Simulation summary

According to r2SCAN+rVV10, the reaction O-H* + SiMe2(NMe2)2 → O-SiMe2(NMe2)* + HNMe2 (SiMe2(NMe2)2 = bis(dimethylamino)dimethylsilane) on amorphous SiO2 film surface with an areal OH density of 4.1/nm² (surface cell area 1.45 nm²) (remark: one patch of a glass that a learned potential made; the slab has a lower form) has a qB(reacting O, TS) from Bader charge analysis of -1.61 e, a qB(reacting H, TS) from Bader charge analysis of 0.45 e, a qB(reacting Si, TS) from Bader charge analysis of 3.04 e and a qB(reacting N, TS) from Bader charge analysis of -1.29 e.
According to r2SCAN+rVV10, the reaction MoF6 → MoF5* + F* at a full inhibitor layer of ethanol (bound by EtOH + OH* → C2H5O* + H2O; 5.4 per nm²), less one molecule per cell, on amorphous Al2O3 film surface with an areal OH density of 7.2/nm² (surface cell area 1.11 nm²) (remark: one patch of a glass that a learned potential made; the slab has a lower form) has a qB(reacting O, TS) from Bader charge analysis of -1.36 e, a qB(reacting Al, TS) from Bader charge analysis of 2.60 e, a qB(reacting Mo, TS) from Bader charge analysis of 3.10 e and a qB(reacting F, TS) from Bader charge analysis of -0.86 e.
According to r2SCAN+rVV10, the reaction O-[C4H12NSi]* + MoCl5 → O-MoCl4* + [C4H12NSi]Cl at a full inhibitor layer of bis(dimethylamino)dimethylsilane (bound by SiMe2(NMe2)2 + H* → SiC4H12N* + C2H7N; 1.7 per nm²) on amorphous HfO2 with 6.7 OH per nm² (1.19 nm² cell) (remark: an unconfirmed saddle; one patch of a glass that a learned potential made; other bonds change too) has a qB(reacting O, TS) from Bader charge analysis of -0.98 e, a qB(reacting Si, TS) from Bader charge analysis of 2.97 e, a qB(reacting Mo, TS) from Bader charge analysis of 2.21 e and a qB(reacting Cl, TS) from Bader charge analysis of -0.65 e.